First-principles data

When monoclinic CaMg₂Y₃Te₃Se₃ (Cm, no. 8) is calculated with r²SCAN+SOC (remark: doubtful: it includes the strain energy of another functional's geometry), the mixing energy relative to CaYTeSe and MgYTeSe in the R3m structure is 6.168 meV per atom. We ran r²SCAN+rVV10 on monoclinic PbAtI (Cm, no. 8) and found that its formation energy per atom is -0.92 eV atom⁻¹. We ran rev-vdW-DF2 on tetragonal La₄SnSe₃ (I4/mmm, no. 139) and found that its density of states N(E) averaged over approximately E_F ± 0.4 eV is 0.415 states/eV per atom. When tetragonal FeZn₂Cu (P4/mmm, no. 123) is calculated with DFT (LDA), the density of states N(E) averaged over approximately E_F ± 0.2 eV is 0.496 states/eV per atom, the mean Fermi speed is 4.723 10⁵ m/s, the DOS spin polarization near E_F is -31.02 % and the largest local spin magnetic moment μ_spin is 2.154 μB. We ran RS-DDH on monoclinic rubidium bisulfide (P2₁/m, no. 11) (+1.5% biaxial strain parallel to (010)) and found that its calculated VBM–CBM gap is 5.81 eV. When Hf4N4AtBr3 (Fmm2) is calculated with HSE06+D3(BJ), the calculated VBM–CBM gap is 3.09 eV. We ran DFT (PBEsol) on tetragonal Mg₂ScZrAu₂Cu₂ (P4̄m2, no. 115) and found that its formation energy per atom is -0.45 eV atom⁻¹. We ran DFT (r2SCAN) on tetragonal LaCoSi (P4/nmm, no. 129) (remark: doubtful: the cells may be in different spin or electronic states, so their differences needn't come from the stated change) and found that its unit-cell edge length a is 4.064 Å, its c-axis lattice parameter is 7.339 Å and its average nearest-neighbor distance ⟨d_NN⟩ is 2.552 Å. In experiments on it, a = 4.069, c = 7.18 Å (PbFCl type). We ran PBEsol+SOC on tetragonal FeRh₃Al₂ (P4/mmm, no. 123) (-3% uniaxial deformation along [100]) and found that its density of states N(E) averaged over approximately E_F ± 0.2 eV is 0.500 states/eV per atom, its largest local spin magnetic moment μ_spin is 3.105 μB and its maximum on-site orbital magnetic moment (absolute value) is 0.064 μB. We ran rSCAN on tetragonal TiRu₂P₂ (I4/mmm, no. 139) and found that its cell volume per atom is 14.1 A^3/atom. We ran DFT (PBEsol) on monoclinic Y₄Te₃S₄ (C2/m, no. 12) and found that its electron band mass is 0.31 m_e. We ran PET-OMat-S (machine-learned potential) on tetragonal Ga₄As₂BiP (I4̄, no. 82) (+1.6% biaxial strain parallel to (110), zero out-of-plane strain) and found that its strain energy E_s is 5.280 meV per atom and its average in-plane stress (tensile positive) is 1.999 GPa. We ran DFT (PBEsol) on Al3InSi2O10 (Pnn2) (on the lattice of Al3GaSi2O10) (remark: without LO-TO splitting) and found that its highest Γ-point phonon frequency is 1059 cm^-1. When tetragonal KGaGeS₄ (I4̄, no. 82) is calculated with r²SCAN+D3(BJ), the average ε_∞ is 4.568, the mean long-wavelength refractive index is 2.137 and the refractive index difference n_e − n_o is -0.069. When trigonal Co₂NiSi₆ (P3̄m1, no. 164) is calculated with AM05, the density of states N(E) averaged over approximately E_F ± 0.2 eV is 0.221 states/eV per atom. When rhombohedral MgZrN₂ (R3̄m, no. 166) (under 5 GPa) is calculated with rSCAN, the calculated E_g (direct) is 2.426 eV. We ran MACE-MPA-0 (machine-learned potential) on tetragonal Au₅Sn₂ (P4/mmm, no. 123) (remark: without LO-TO splitting) and found that its highest Γ-point phonon frequency is 130 cm^-1. We ran PBEsol on HSE06 bands with spin–orbit coupling on rhombohedral Al4C3 (R-3m) and found that its directionally averaged electron mobility at 300 K is 269.3 cm²/Vs, its mobility of electrons within the basal plane at T = 300 K is 337.3 cm²/Vs, its electron mobility along the c axis at 300 K is 133.4 cm²/Vs, its longitudinal electron mobility (parallel to stress, 300 K) is 337.3 cm²/Vs, its mean electron mobility transverse to the applied stress at 300 K is 235.3 cm²/Vs and its hole mobility μ_h at 300 K (averaged over directions) is 23.64 cm²/Vs. We ran DFT (r2SCAN) on Zr₂AlC MAX phase (P6₃/mmc, no. 194) and found that its ab-plane electron-phonon resistivity at 300 K is 16.83 μΩ cm, its c-axis ρ_e-ph at 300 K is 76.80 μΩ cm, its electron-phonon mass enhancement parameter λ is 0.296 and its mean free path l_e of conduction electrons at 300 K is 8.688 nm. When BaPbSe2 (P63/mmc) is calculated with DFT (PBEsol), the hole eff. mass (directional harmonic avg.) is 0.464 m_e, the polycrystalline shear modulus in the Voigt-Reuss-Hill approximation is 22.54 GPa, the polycrystalline Young's modulus (Hill) is 58.04 GPa, the elastic stiffness c11 is 64.82 GPa and the elastic stiffness c12 is 31.93 GPa. We ran hybrid DFT (HSE06) on monoclinic Ti₃MoAl₄ (C2/m, no. 12) and found that its cell volume per atom is 15.6 A^3/atom. We ran GFN1-xTB (tight binding) on RuO2 (P42/mnm) and found that its lowest ω_opt(Γ) (< 0 if imaginary) is 156.0 cm^-1. We ran r²SCAN+D3(BJ)-ATM+SOC on monoclinic K₄H₄TeSSe₂ (Cm, no. 8) and found that its electron band mass is 0.46 m_e. We ran PBEsol+D4 on CsKH2 (R3m) (on the lattice of CsRbH2) (remark: without LO-TO splitting) and found that its highest Γ-point phonon frequency is 722 cm^-1. We ran SCAN+rVV10 on TaMoS3Te (P3m1) and found that its calculated VBM–CBM gap is 0.00 eV. We ran DFT (r2SCAN) on L10 manganese aluminum and found that its unit-cell edge length a is 2.714 Å, its c-axis lattice parameter is 3.653 Å, its crystallographic density D_x is 5.055 g/cm³, its average nearest-neighbor distance ⟨d_NN⟩ is 2.649 Å and its average distance from Al to its 12 nearest neighbors is 2.671 Å. In experiments on it, a = 2.77, c = 3.54 Å (τ, tetragonally distorted CsCl type). In experiments on MnAl (τ (L1_0), P4/mmm), the density is 5.2 g/cm³. When monoclinic Zr₂NiGe (P2₁/m, no. 11) is calculated with BLYP, the density of states N(E) averaged over approximately E_F ± 0.2 eV is 1.001 states/eV per atom. We ran LDA (VWN) on tetragonal NiZn₂Si (I4/mmm, no. 139) and found that its density of states N(E) averaged over approximately E_F ± 0.2 eV is 0.384 states/eV per atom and its mean Fermi speed is 7.175 10⁵ m/s. We ran LAK on Hf3VC4 (Pm-3m) and found that its formation energy per atom is -0.81 eV atom⁻¹. When D022 TaAl3 (I4/mmm) is calculated with PET-OMAD-S (machine-learned potential), the lowest ω_opt(Γ) (< 0 if imaginary) is 170.2 cm^-1. When Ca2Ga3 (Immm) (on the lattice of Ca2Al3) is calculated with hybrid DFT (HSE06), the calculated VBM–CBM gap is 0.00 eV. We ran WC on cubic dicopper antimonide (Fm3̄m, no. 225) and found that its density of states N(E) averaged over approximately E_F ± 0.2 eV is 0.369 states/eV per atom and its mean Fermi speed is 9.179 10⁵ m/s.